Simulation summary

Nb_Au^{×} in Nb-Rh-Au compound Nb2RhAu2 [#71] (vs. pure elements, 35 atoms/cell) was studied in PET-MAD-S 1.6 (machine-learned potential), where its defect formation energy equals 0.52 eV.
Within rVV10, V_Pd^{×} in Rh-Pd-Al compound Rh4PdAl5 [#123] (vs. pure elements, 40 atoms/cell) (remark: doubtful: it includes the strain energy of another functional's geometry) is found to have a defect formation energy of 1.43 eV.
V_Pd^{×} (site 2 of 2) in palladium silver boride (Pd2AgB) [#160] (vs. pure elements, 28 atoms/cell) was studied in GGA-PBEsol, where its defect formation energy equals 2.03 eV.
Within SevenNet-0 (machine-learned potential), V_Se^{×} (next to 3 Pb and 3 Sn) in Pb2SnSe2Te [#156] (vs. pure elements, 24 atoms/cell) is found to have a defect formation energy of 1.52 eV.
Co_Ta^{×} in Ti-Ta-Co-Al compound TiTaCo2Al4 [#25] (vs. pure elements, 32 atoms/cell) was studied in optB86b-vdW (remark: doubtful: it includes the strain energy of another functional's geometry), where its defect formation energy equals -0.41 eV.
Within GGA-PBEsol, V_Al^{×} in scandium aluminum germanide (ScAlGe) [#129] (vs. pure elements, 24 atoms/cell) is found to have a defect formation energy of 0.62 eV.
A neutral Hf vacancy (site 1 of 2) in HfTaNbN3 [P3m1] (48-atom cell, from the pure elements) was studied in MACE-MPA-0 (machine-learned potential), where its defect formation energy equals 2.12 eV.
Within r2SCAN+D3(BJ), V_Pt^{×} in tin platinum selenide (SnPtSe4) [#164] (vs. pure elements, 48 atoms/cell) is found to have a defect formation energy of 3.45 eV.